Q: What does DFT-r2SCAN give for La at the Σ3 (111)[1-10] symmetric tilt grain boundary of bcc Mo (most stable site, one solute atom per 0.69 nm²)?
A: The shortest La-Mo distance from the solute is 2.72 Å, the Bader charge of the La solute is 0.75 e and the Voronoi volume of the La solute is 19.4 Å³.